compound & space group & case & method & remark & result & experiment \\
\hline
B2 AlCo & - & - & GGA-PBEsol & - & lattice constant a 2.823 Å; density 6.345 g/cm³; mean distance to the nearest neighbour 2.444 Å; mean distance from Co to its 8 nearest neighbours 2.444 Å & a = 2.87 Å (β, cP2), density 6.07 g/cm³ (pycnometric) \\
monoclinic Cd2Ni3Sn2 & C2/m & In incorporated on the Sn sublattice (In_{Sn}), 25% In substitution & TPSS & - & density of states within about 0.4 eV of the Fermi level 0.625 states/eV per atom & - \\
trigonal H3Li2Na (10-10) surface & P-3m1 & film 10.5 angstroms in thickness & MACE-MPA-0+D3(BJ) (machine-learned potential) & - & surface energy 1.0 J/m2 & - \\
Bi2Pd & I4/mmm & neutral Bi-on-Pd antisite, under -1.2% of biaxial strain in the (001) plane, 27-atom cell, Bi-rich & r2SCAN+SOC & doubtful: it includes the strain energy of another functional's geometry & formation energy 2.7 eV & - \\
Sn2GeSi5 & R3m & P substituting for Si (next to 4 Si), 1 in 20 & LAK & doubtful: it includes the strain energy of another functional's geometry & substitution energy 0.6 eV & - \\
trigonal Ag3Zn7 & P3m1 & - & GGA-PBE & - & lattice constant a 2.896 Å; lattice constant c 21.86 Å & - \\
trigonal Ga4SSe3 & P3m1 & Hg incorporated on the Ga sublattice (Hg_{Ga}) (site 1 of 4), 1 out of 16 & DFT-LDA & doubtful: it includes the strain energy of another functional's geometry & substitution energy 1.4 eV & - \\
rhombohedral AlILiP & R3m & - & GGA-PBE & - & density of states within about 0.4 eV of the Fermi level 0.189 states/eV per atom & - \\
tetragonal AsNa6PSe8 & P-4 & neutral Na vacancy (V_{Na}) (site 3 of 4), 32-atom simulation cell, with respect to the elemental phases & DFT-LDA & doubtful: it includes the strain energy of another functional's geometry & formation energy 2.7 eV & - \\
rhombohedral Ge3N8Si3 & R-3m & - & SevenNet-0 (machine-learned potential) & - & elastic constant C44 134.8 GPa & - \\
LaOSbZn & - & (100)-cut slab, about 8 Å thick, orientation given in the ordered crystal's axes, with bismuth in place of the outermost antimony & WC & - & electron affinity 2.6 eV & - \\
hexagonal CTa & P6_3mc & neutral C vacancy (V_{C}) (site 3 of 3), 36-atom simulation cell, Ta-rich chemical potentials & revPBE & doubtful: it includes the strain energy of another functional's geometry & formation energy 1.2 eV & - \\